the reaction Ru(C2H5)Cp(CO)2* + O* → Ru(C2H5)Cp(CO)* + CO2* on Ru(0001) precovered with 5.0 O per nm² (1.59 nm² cell) was studied in RPBE//rev-vdW-DF2 (remark: the barrier may be too low, as DFT didn't follow the whole path; DFT didn't follow the whole path), where its activation barrier with respect to the separately adsorbed reactants equals 1.49 eV.
the surface reaction HCOOH(ads) + F(ads) → HCOO(ads) + HF(ads) on Mo(110) was studied in rev-vdW-DF2 (remark: this method missed its lab check; the top lies below the separated reactants or products), where its activation barrier with respect to the separately adsorbed reactants equals 0.35 eV.